Q: What does PBEsol give for LiMgH3 in R-3?
A: The C33 is 68.08 GPa, the C44 is 25.82 GPa, the ν_VRH is 0.199, the vL (polycrystal) is 7.934 km s⁻¹, the transverse sound velocity vt of the polycrystalline aggregate is 4.862 km s⁻¹ and the θD^el is 757.8 K.

Q: What does PET-OMat-S (machine-learned potential) give for Na substituting for Hf in rock-salt HfC in Fm-3m (1 in 16)?
A: The energy of substitution is 6.90 eV.

Task: estimate the PBEsol result for YbCeSe3 in Cmcm.
Answer: formation enthalpy -1.75 eV per atom

Task: estimate the r²SCAN+D3(BJ)-ATM result for AgCu2AsSe4 in Fmm2.
Answer: near-Fermi-level density of states (DOS, window half-width ≈ 0.4 eV) 0.212 states/eV per atom

Q: What does r2SCAN give for a VMo6(10-11) slab in R-3m (7.5 Å slab)?
A: The E_vac − EF is 4.07 eV.

Task: estimate the HSE06 result for a neutral Ca-on-La antisite defect (site 1 of 4) in CaLa9Y2 in P4/mmm (24-atom cell, chemical potentials of the pure elements) (remark: doubtful: it includes the strain energy of another functional's geometry).
Answer: formation energy -0.02 eV

Q: What does r2SCAN give for In replacing Al in Sc3CoAl3Sn2 in P31m (1/9 substitution)?
A: The unit cell dimension a is 7.007 Å, the lattice constant c is 4.073 Å, the mean dopant–neighbour distance over the 10 closest atoms is 2.907 Å and the ΔV/V (per-atom volumes) is 1.404 %.

Task: estimate the PBEsol result for the (100) surface of YPdBi2 in P4/nmm (9.2 Å film).
Answer: near-Fermi-level density of states (DOS, window half-width ≈ 0.2 eV) 0.523 states/eV per atom

Q: What does N12 give for a neutral Mo vacancy (next to 7 Ta and 1 W) in Ta5WMo6 in Immm (24-atom supercell)?
A: The near-Fermi-level density of states (DOS, window half-width ≈ 0.4 eV) is 0.776 states/eV per atom.

Q: What does HSE12s give for neutral interstitial H in WSi2C3 in P3m1 (24-atom supercell)?
A: The near-Fermi-level density of states (DOS, window half-width ≈ 0.4 eV) is 0.198 states/eV per atom.

Q: What does PBEsol give for Zr3N2 in Immm?
A: The near-Fermi-level density of states (DOS, window half-width ≈ 0.2 eV) is 0.416 states/eV per atom, the Voigt–Reuss–Hill shear modulus is 115.1 GPa, the Young's modulus (Voigt–Reuss–Hill average) is 288.3 GPa, the ν_VRH is 0.253, the vL (polycrystal) is 7.047 km s⁻¹ and the transverse sound velocity vt of the polycrystalline aggregate is 4.054 km s⁻¹.

Q: What does PET-MAD-S 1.6 (machine-learned potential) give for a SrMgPd2(11-20) slab in R-3m (4.5 Å slab)?
A: The specific surface energy is 1.00 J/m².